First-principles data

With a mean-field microkinetic model on rev-vdW-DF2 (worse than guessing on published processes), we obtain for thermal ALD of Mo on Mo(110) from MoOCl4, then O2, then NH3 (doses: 10 Pa for 2 s then 100 Pa for 10 s then 100 Pa for 10 s, with 5 s purges) (remark: this model missed its lab check; saturation is unsure, as dense layers rebuild the surface; no growth of Mo, with solid MoO2 favoured; that may be false, as this functional puts deposition too far uphill) a net Mo atom uptake per ALD cycle at 100 °C of 0.00 atoms/nm², a net Mo atom uptake per ALD cycle at 200 °C of 0.00 atoms/nm², a net Mo atom uptake per ALD cycle at 300 °C of 0.00 atoms/nm² and a net Mo atom uptake per ALD cycle at 400 °C of 0.00 atoms/nm².